First-principles data

Task: estimate the PBE0-D3(BJ) result for the gas-phase reaction W(OEt)5 → WH(OEt)4 + MeCHO.
Answer: transition-state imaginary wavenumber (magnitude) 126 1/cm, r‡(C···H), breaking 2.091 angstrom, r‡(W···O), breaking 2.218 angstrom and forming W-H bond length in the transition state 1.761 angstrom